| Formula | System | Method | Remark | Coating-induced spin moment change of the ferromagnetic slab [μB per molecule] |
|---|---|---|---|---|
| bare Co(0001) | ordered monolayer of the phosphonic acid C8H19O3P (R-PO(OH)2 → RPO3* + H2, R = octyl), 4.76 molecules per nm², 1 per cell | BEEF-vdW on rev-vdW-DF2 geometries | not checked against measurements; uncertain by about 0.2 μB | 0.6 |